DFT results

We ran GGA-PBEsol on Na substituting for Mo in 2H-MoSe2 in P63/mmc (1 in 8) (remark: doubtful: the moment doesn't fit the electron count, so bands are partly filled on this k-mesh) and found that its net spin magnetisation per cell is 1.737 Bohr magnetons and its maximum atom-resolved spin moment is 0.470 Bohr magnetons.